Calculated properties

We ran PBE on BaNbO2S (space group P4/mmm) (remark: without LO-TO splitting) and found that its maximum zone-center phonon frequency (no LO-TO splitting) is 397 cm-1.